Crystal; Symmetry; Case; Method; Remark; Result
Heusler SnCo₂Mn; -; Ge dopant on a Co site, 6.25% Ge doping; r2SCAN meta-GGA; -; "density of states within about 0.4 eV of the Fermi level 0.367 states/eV per atom; spin polarisation near the Fermi level 15.35 %; net spin moment of the cell 45.1 μB; largest spin moment on one atom 3.598 μB"
FeGe2; I4/mcm; Mn substituting for Fe, 1 in 8; DFT (PBEsol); -; "density of states within about 0.4 eV of the Fermi level 0.531 states/eV per atom; spin polarisation near the Fermi level -26.25 %; net spin moment of the cell 8.648 μB; largest spin moment on one atom 1.246 μB"
W₂Ta₃; I4/mmm, #139; Re dopant on a W site, 1 of 10 replaced; HSE06 hybrid DFT; -; density of states within about 0.4 eV of the Fermi level 0.716 states/eV per atom
NiPdK₂H₆; P-3m1, #164; -; MS-PBEl; -; density of states within about 0.4 eV of the Fermi level 0.097 states/eV per atom
Mo₃Zr₂Si₄; P2₁/c, #14; neutral Zr vacancy, supercell of 36 atoms; r2SCAN meta-GGA; -; density of states within about 0.4 eV of the Fermi level 0.513 states/eV per atom
paramelaconite (Cu₄O₃); -; Cr dopant on a Cu site (2-fold site), 1 of 16 replaced; r²SCAN+rVV10; -; "density of states within about 0.4 eV of the Fermi level 0.231 states/eV per atom; spin polarisation near the Fermi level -0.59 %; net spin moment of the cell 11.6 μB"
Ni₂RhIr; I-4m2, #119; -; DFT (PBEsol); -; density of states within about 0.4 eV of the Fermi level 1.334 states/eV per atom
Hf4Nb2C3N3; P2/m; neutral Nb vacancy (next to 4 C and 2 N), 24-atom cell; MS0; -; density of states within about 0.4 eV of the Fermi level 0.202 states/eV per atom
SnSi₃C₂Ge₂; Fmm2, #42; neutral antisite Ge on the Si sublattice (site 2 of 2), supercell of 32 atoms; r2SCAN meta-GGA; doubtful: the cells may differ in a second way, such as a distortion that only some of them made, so their differences needn't come from the stated change; density of states within about 0.4 eV of the Fermi level 0.175 states/eV per atom
In2GaTe2Se; I4mm; neutral Te vacancy (next to 1 Ga and 5 In), 30-atom cell; r2SCAN meta-GGA; -; density of states within about 0.4 eV of the Fermi level 0.320 states/eV per atom
MgLa2Sn9; P4/mmm; Pb substituting for Sn (site 3 of 4), 1 in 18; OFR2; -; density of states within about 0.4 eV of the Fermi level 0.510 states/eV per atom
Mo₃TaS₆Se₂; P-6m2, #187; -; rVV10; -; density of states within about 0.4 eV of the Fermi level 0.214 states/eV per atom